{"formula": "Si-I", "case": "carbon–gold complex (C_{i}–Au_{Si}), charge 0, spin 3/2, about Cs symmetry, nucleus: Si with 4 Si at 2.32 to 2.36 Å, 3.39 Å from the atom with the most spin, mean of 2 alike", "xc": "r2SCAN on HSE06 geometries", "remark": "a state with opposed spins is lower; the ground state is unsure; the isotropic part lacks core polarization", "isotropic ²⁹Si hyperfine coupling a [MHz]": -16.0, "axial ²⁹Si hyperfine coupling b (A∥ = a + 2b) [MHz]": -3.20}